Computed values

r2SCAN run on antiperovskite Ca3NSb finished: crystal density = 3.73 g/cc, energy above the lowest-energy combination of other phases = -130 meV atom⁻¹, cohesive energy Ec = 4.02 eV/atom